Calculated properties

[HSE06 on r2SCAN geometries] amorphous InGaZnO4 (cooled at 3 K/ps), Ga atom (bonded to 5 O at 1.86 to 2.06 Å), defect-free, quenched sample 7 (remark: such values missed their lab check; a learned potential made the glass): quadrupole interaction constant C_Q of the ⁷¹Ga nucleus = -10.9 MHz